MACE-MPA-0+D3(BJ) (machine-learned potential) predicts that Al₂AsP (R3m) (on the lattice of Ga2PAs) has a second-order elastic constant C44 of 34.37 GPa, a Poisson's ratio (Voigt–Reuss–Hill average) of 0.319, a longitudinal sound speed in the polycrystalline material of 6.853 km/s, an aggregate shear-wave velocity VS of 3.532 km/s and a θD from elastic constants of 423.4 K.